Simulation summary

[ωB97M-V/SMD//B3LYP-D4] the aqueous cleavage of the Si-O bond of Si(NH2)2(OH)-OSiH3 (a cluster model of silicon oxynitride) by water, 3 further explicit waters, in pure water, associative path (remark: this method missed its lab check): electronic energy of the reactant complex relative to the separated reactants = -36.3 kJ/mol, electronic energy of the first transition state relative to the separated reactants (Si-O forms and 2 H transfers) = 10.7 kJ/mol, electronic energy of the first intermediate relative to the separated reactants (adduct) = -76.0 kJ/mol, electronic energy of the second transition state relative to the separated reactants (H transfer) = -45.1 kJ/mol, electronic energy of the second intermediate relative to the separated reactants (adduct) = -60.5 kJ/mol, electronic energy of the third transition state relative to the separated reactants (Si-O forms and H transfer) = -20.7 kJ/mol
[HSE06] A15 Mo3Al (remark: not checked against measurements): Fermi surface area summed over both spins = 21.5 Å⁻², mean Fermi velocity = 5.96 ×10⁵ m/s, density of states at the Fermi level = 0.374 states/(eV atom)
[r2SCAN+rVV10] adsorbate-free Co (0001) facet, surface Co atom (bonded to 9 Co, and to Br of the adsorbate; 0.1 Å above the adsorbate-free surface's top heavy atom; one of 3 alike) beside reacted HBr (split into Br (on Co) and H (on Co)), adsorbed at an areal density of 1.19/nm² (remark: other products may be lower): shortest bond length Co-Co = 2.41 Å, longest bond length Co-Co = 2.55 Å, bond length Co-Br (to the adsorbate) = 2.47 Å
[LDA] TiO2 in the rutile structure with Ti partially replaced by La and Mo (2 and 1, respectively, in 8 formula units), lowest-energy arrangement identified, unstressed, P1, a ≤ b in the ideal rutile setting, single-domain constant-strain response at 0 K (remark: the same calculation in r2SCAN+rVV10 missed its lab check; the rutile cell is partly reconstructed; the cell is polar, so this may be a frozen ferroelectric's response; undoped rutile TiO2 comes out much too soft): lowest principal static permittivity = 15.3, middle principal static permittivity = 22.8, highest principal static permittivity = 53.0
[rev-vdW-DF2//r2SCAN+rVV10] bare amorphous Al2O3, tetrakis(ethylmethylamido)hafnium adsorbed, 1.11 nm² cell (remark: this method missed its lab check on desorption; crowded by its periodic images; includes a rearrangement of the surface; one patch of a glass that a learned potential made): molecular adsorption energy (negative if bound) = -4.11 eV
[ωB97M-V//ωB97X-D3(BJ)] gas-phase dissociation MeCHO → HCO + CH3, parent molecule: acetaldehyde (remark: not checked against measurements): bond dissociation energy at 0 K = 3.60 eV
[r2SCAN+rVV10] Ca and Si co-doped wurtzite GaN (16.7% and 16.7% of cation sites, respectively), unstressed single-domain crystal, disorder represented by a single Ga32Ca8Si8N48 quasirandom cell (remark: not checked against measurements; functionals disagree widely): piezoelectric constant e33 = 0.74 C/m²
[DD-PBE0] O_i defect in amorphous In-Ga oxide, cation ratio In:Ga = 3:1, local structure when q = 0: peroxide unit, O–Ga/O–In = 1.95/2.22 Å for one O and 1.93/2.33 Å for the other (remark: a learned potential made the glass; not checked against measurements, and a related check on crystals missed; a single hole may be bound too weakly; one site in one model): transition level below conduction band (0/-1) = 0.38 eV, transition level below conduction band (-1/-2) = 1.20 eV, transition level above valence band (0/-1) = 2.62 eV, transition level above valence band (-1/-2) = 1.81 eV